Calculated properties

[HSE06] monoclinic zirconia in P2_1/c, #14, Nb on the Zr site, charge -1, spin 1, about C1 symmetry, nucleus: Zr with 7 O at 2.07 to 2.26 Å, 3.43 Å from the atom with the most spin: spin density integrated over the atom's Voronoi cell = 0.009 electrons, atomic s spin population ρs (PAW sphere) = 0.002 electrons, d-projected spin magnetization within the atom's PAW sphere = 0.006 electrons
[DD-PBE0 on HSE06 geometries] wurtzite gallium nitride in P6_3mc, #186, Li on the Ga site neighboring Fe on the Ga site, charge -1, spin 3, about Cs symmetry, nucleus: Fe with 4 N at 1.88 to 2.00 Å, part of the defect and with the most spin (remark: a state with opposed spins is lower; not HSE06's ground state): spin density integrated over the atom's Voronoi cell = 4.042 electrons